Computed values

ScNi₂Ag in P4/mmm, no. 123, Ti incorporated on the Sc sublattice (Ti_Sc), on 1 of 8 sublattice sites
functional: HSE06
N(E) within ~0.4 eV of EF: 0.432 states/eV per atom

MgHf4InN2 in P-6m2, neutral N vacancy, 32-atom cell
functional: r2SCAN
N(E) within ~0.4 eV of EF: 0.484 states/eV per atom

BaSrPt(112̄0) surface in P3m1, no. 156, 4.4 Å thick film
functional: rev-vdW-DF2
remark: doubtful: it includes the strain energy of another functional's geometry
surface energy per unit area: 0.60 J/m²

CaLa₂SbN in P4/mmm, no. 123, neutral O interstitial defect (Oᵢ), 30-atom supercell, referenced to the pure elements
functional: LDA
remark: doubtful: it includes the strain energy of another functional's geometry
energy of formation: -4.08 eV

ScNaNbVO7 in P1
functional: DSH
calculated electronic band gap: 6.33 eV

RhCu₂Al₃(101) surface in P4/mmm, no. 123, 11.4 Å thick film
functional: TM
N(E) within ~0.2 eV of EF: 0.318 states/eV per atom

Y₃Rh₂Ag in P4/mmm, no. 123
functional: MACE-MPA-0 (machine-learned potential)
softest optical mode frequency at q = 0 (negative if unstable): 57.23 cm^-1

GaAl₃BAs₅ in Imm2, no. 44
functional: HSEsol
calculated electronic band gap: 1.42 eV

CdZn₄SeTe₄(100) surface in Imm2, no. 44, 6.4 Å thick film
functional: r²SCAN+D3(BJ)
EA: 3.52 eV

BaPdInSn₂ in I4mm, no. 107
functional: PBEsol
softest optical mode frequency at q = 0 (negative if unstable): 52.37 cm^-1

La₃YZn₃Ga in R3m, no. 160
functional: r²SCAN-L
remark: doubtful: it includes the strain energy of another functional's geometry
formation energy from the elements: -0.40 eV per atom

Hf₄TiS₁₀ in P3̄m1, no. 164
functional: r²SCAN+D3(BJ)
cell parameter a: 3.592 Å
cell length c: 29.15 Å

Sc₂Pt₂Ga(100) surface in Immm, no. 71, 4.2 Å thick film
functional: HISS+SOC
remark: doubtful: it includes the strain energy of another functional's geometry
surface energy per unit area: 1.72 J/m²

Al₂TaNbO₈ in C2, no. 5, neutral Ta antisite on the Al site (Ta_Al) (site 1 of 2), 24-atom simulation cell
functional: HSE06
remark: doubtful: the moment doesn't fit the electron count, so bands are partly filled on this k-mesh
calculated largest gap near EF: 3.014 eV
calculated HOMO-LUMO gap: 0.000 eV
net spin magnetic moment per cell: 1 μB
largest on-site spin moment: 0.788 μB

BeHg₂Te₃(100) surface in Cmc2₁, no. 36, 19.6 Å thick film
functional: HSE06
calculated lowest direct bandgap: 1.598 eV

Au₆Ag₅Sn in C2/m, no. 12
functional: PBEsol
bulk modulus: 138 GPa

Hf₄ZrCN₄ in I4mm, no. 107, neutral C interstitial (Cᵢ), 50-atom simulation cell
functional: r²SCAN+SOC
N(E) within ~0.4 eV of EF: 0.251 states/eV per atom

MgPb₃S₂Se₂(112̄0) surface in R3m, no. 160, 6.2 Å thick film
functional: HISS+SOC
EA: 4.18 eV

AgSnCl₃ in R3̄, no. 148
functional: HSE06
cell parameter a: 7.347 Å
cell length c: 18.32 Å
D_calc: 3.873 g/cc
average nearest-neighbour interatomic distance: 2.673 Å
shortest interatomic contact: 2.665 Å

Cs₂AuBr₇(100) surface in I4/mmm, no. 139, 4.0 Å thick film
functional: HSE06
average nearest-neighbour interatomic distance: 2.745 Å
distance between the top and bottom atomic planes of the slab: 3.445 Å
shortest interatomic contact: 2.452 Å

Ba₃Pd₂Ga₂(100) surface in Immm, no. 71, 8.7 Å thick film
functional: PBEsol
N(E) within ~0.2 eV of EF: 0.733 states/eV per atom

WPd₄(001) surface in I4/m, no. 87, 9.6 Å thick film
functional: PBEsol
surface energy per unit area: 2.46 J/m²

Ag2CrO2, (10-10) film, about 10 Å thick, with Na for the outermost Ag
functional: HSE06
N(E) within ~0.2 eV of EF: 0.120 states/eV per atom
spin polarization near the Fermi level: 62.07 %
largest on-site spin moment: 2.573 μB

Gd2S3-type Sc₂O₃(100) surface, 8.4 Å thick film
functional: r²SCAN+rVV10
ionization potential: 6.79 eV

Cu₂FeAlO₄(101̄0) surface in P3̄m1, no. 164, 7.3 Å thick film
functional: r²SCAN+rVV10
EA: 4.86 eV

MnVCo₄Sn₆ in Immm, no. 71
functional: r2SCAN
D_calc: 7.971 g/cc
average nearest-neighbour interatomic distance: 2.650 Å
cell parameter a: 5.426 Å
lattice parameter b: 8.867 Å
cell length c: 9.126 Å
average distance between Mn and its 10 nearest neighbours: 2.684 Å

MgHgI₂(112̄0) surface in R3̄m, no. 166, 12.3 Å thick film
functional: LDA
ionization potential: 5.26 eV

CaIrSn, (100) film, about 11 Å thick (on the ordered crystal's own axes), with Sr for the outermost Ca
functional: WC
N(E) within ~0.2 eV of EF: 0.582 states/eV per atom

Y2BiO2 in I4/mmm, Sn substituting for Bi, 1 in 5
functional: HSE06
substitutional energy: 0.62 eV

Zn₄SeTe₃ in P4̄3m, no. 215, In incorporated on the Zn sublattice (In_Zn), on 1 of 16 sublattice sites
functional: r2SCAN
cell parameter a: 6.051 Å
⟨dNN⟩ (dopant site, 4-fold coordination): 2.850 Å
relative variation of the volume per atom: 2.384 %

Mn4CrO8 in C2/m
functional: HSE06
remark: not the ground state
N(E) within ~0.4 eV of EF: 0.007 states/eV per atom
largest on-site spin moment: 4.359 μB

SrTa4O11 in P6322, Fe substituting for Ta (site 2 of 2), 1 in 8
functional: TPSS
remark: doubtful: it includes the strain energy of another functional's geometry
substitutional energy: 7.76 eV